DFT results

hexagonal LiTiNO (P-6m2, No. 187) by MACE-MPA-0 (machine-learned potential) (remark: without LO-TO splitting) => highest zone-center phonon frequency 537 cm⁻¹
rhombohedral Zr2RuAl3 (R-3m, No. 166) by GGA-PBEsol => volume 16.8 Å³ per atom